| compound | system | method | remark | energy difference from the polar Pca2_1 phase, E − E(Pca2_1) [meV per formula unit] |
|---|---|---|---|---|
| Ca-Nb co-doped Pbcn HfO2 (6.25 cat.% Ca, 12.5 cat.% Nb) | fully relaxed Hf26Nb4Ca2O64 supercell, one special quasi-random structure | r2SCAN+rVV10 | not checked against measurements | 51.0 |
| antipolar orthorhombic (Pbca) HfO2 with Mg on 3.12% of the cation sites, compensating vacancies on 1.56% of the O sites and uncompensated vacancies on 1.56% of the O sites | stress-free, one quasi-random Hf31MgO62 cell | PBEsol | not checked against measurements | -12.2 |
| Ge:Hf0.75Zr0.25O2 in the non-polar Pbcn phase, 6.25% Ge on cation sites | fully relaxed Hf23Zr7Ge2O64 supercell, one special quasi-random structure | r2SCAN+rVV10 | not checked against measurements | 34.7 |
| monoclinic (P21/c) HfO2 with Mg on 3.12% of the cation sites and W on 3.12% of the cation sites | stress-free, one quasi-random Hf30MgWO64 cell | HSE06 on r2SCAN+rVV10 geometries | not checked against measurements | -66.9 |
| tetragonal HfO2:Sr,Nb (P42/nmc, 6.25% Sr and 12.5% Nb relative to all cations) | fully relaxed Hf26Nb4Sr2O64 supercell, one special quasi-random structure | HSE06 on r2SCAN+rVV10 geometries | the same calculation in r2SCAN+rVV10 missed its lab check; the tetragonal cell is distorted, and is tetragonal only on average | 11.5 |
| monoclinic (P21/c) Hf0.5Zr0.5O2 with Ba on 3.12% of the cation sites and W on 3.12% of the cation sites | stress-free, one quasi-random Hf15Zr15BaWO64 cell | LDA | not checked against measurements | -33.3 |
| Zn-W co-doped m-Hf0.5Zr0.5O2 (P21/c), 3.12 cat% Zn and 3.12 cat% W | fully relaxed Hf15Zr15ZnWO64 supercell, one special quasi-random structure | r2SCAN+rVV10 | not checked against measurements | -35.1 |
| tetragonal (P42/nmc) HfO2 with La on 3.12% of the cation sites, Y on 3.12% of the cation sites and compensating vacancies on 1.56% of the O sites | stress-free, one quasi-random Hf30LaYO63 cell | LDA | the same calculation in r2SCAN+rVV10 missed its lab check; the tetragonal cell is distorted, and is tetragonal only on average | 14.2 |
| tetragonal (P42/nmc) HfO2 with La on 6.25% of the cation sites and compensating vacancies on 1.56% of the O sites, with the dopants filling adjacent cation planes in turn, normal to the polar phase's b axis | stress-free, Hf30La2O63 cell | r2SCAN | the same calculation in r2SCAN+rVV10 missed its lab check; the tetragonal cell is distorted, and is tetragonal only on average | 31.1 |
| tetragonal ZrO2:Sr,W (P42/nmc, 6.25% Sr and 6.25% W relative to all cations) | fully relaxed Zr28Sr2W2O64 supercell, one special quasi-random structure | HSE06 on r2SCAN+rVV10 geometries | the same calculation in r2SCAN+rVV10 missed its lab check | -19.5 |
| non-polar orthorhombic (Pbcn) HfO2 with N on 1.56% of the anion sites and F on 1.56% of the anion sites | no applied stress or strain, modeled with a Hf32O62NF cell | LDA | not checked against measurements | 131.6 |
| tetragonal (P42/nmc) ZrO2 with Al on 6.25% of the cation sites and compensating vacancies on 1.56% of the O sites, with the dopants filling adjacent cation planes in turn, normal to the polar phase's c axis | stress-free, Zr30Al2O63 cell | r2SCAN | the same calculation in r2SCAN+rVV10 missed its lab check | 8.3 |
| antipolar orthorhombic (Pbca) HfO2 with Sc on 6.25% of the cation sites and W on 3.12% of the cation sites | stress-free, one quasi-random Hf29Sc2WO64 cell | HSE06 on r2SCAN+rVV10 geometries | not checked against measurements | -10.3 |
| P42/nmc tetragonal Hf0.5Zr0.5O2, Tb on 12.5% of cation sites, compensating O vacancies on 3.12% of O sites | fully relaxed Hf14Zr14Tb4O62 supercell, one special quasi-random structure | r2SCAN+rVV10 | this method missed its lab check; the tetragonal cell is distorted, and is tetragonal only on average; nearer to cubic than to tetragonal | -25.6 |
| yttrium and hydrogen co-doped monoclinic HfO2 (P21/c) with cation-site and anion-site dopant fractions of 3.12% and 1.56% respectively | fully relaxed Hf31YO63H supercell, one special quasi-random structure | r2SCAN+rVV10 | not checked against measurements | -40.5 |
| La-doped antipolar o-ZrO2 (Pbca), La on 6.25% of cation sites, 1.56% compensating and 3.12% uncompensated V_O as fractions of O sites | fully relaxed Zr30La2O61 supercell, one special quasi-random structure | LDA | not checked against measurements | -9.4 |
| Ge-Sn co-doped m-ZrO2 (P21/c), 6.25 cat% Ge and 6.25 cat% Sn | fully relaxed Zr28Ge2Sn2O64 supercell, one special quasi-random structure | PBEsol | not checked against measurements | -36.8 |
| Ge/Ce-codoped ZrO2 in the antipolar Pbca phase, 6.25 cation% Ge and 6.25 cation% Ce | fully relaxed Zr28Ge2Ce2O64 supercell, one special quasi-random structure | PBEsol | not checked against measurements | 12.8 |
| La/V-codoped ZrO2 in the antipolar Pbca phase, 9.38 cation% La and 9.38 cation% V | fully relaxed Zr26La3V3O64 supercell, one special quasi-random structure | LDA | not checked against measurements; the polar phase is strongly distorted | 21.0 |
| oxygen-deficient, lanthanum-doped HfO2 in the tetragonal P42/nmc structure (compensating vacancies on 3.12% of O sites, dopants on 12.5% of cation sites and filling one by one the adjacent cation layers stacked along b of the polar cell) | no applied stress or strain, modeled with a Hf28La4O62 cell | LDA | the same calculation in r2SCAN+rVV10 missed its lab check; the tetragonal cell is distorted, and is tetragonal only on average | -20.8 |
| Si/Sn-codoped HfO2 in the antipolar Pbca phase, 6.25 cation% Si and 6.25 cation% Sn | fully relaxed Hf28Si2Sn2O64 supercell, one special quasi-random structure | r2SCAN | not checked against measurements; the polar phase is strongly distorted | 34.0 |
| Sr-Ta co-doped m-ZrO2 (P21/c), 3.12 cat% Sr and 6.25 cat% Ta | fully relaxed Zr29Ta2SrO64 supercell, one special quasi-random structure | r2SCAN+rVV10 | not checked against measurements | -29.1 |
| Tm-doped m-ZrO2 (P21/c), 6.25 cat% Tm, with 1.56% compensating O vacancies | fully relaxed Zr30Tm2O63 supercell, one special quasi-random structure | LDA | not checked against measurements | -32.0 |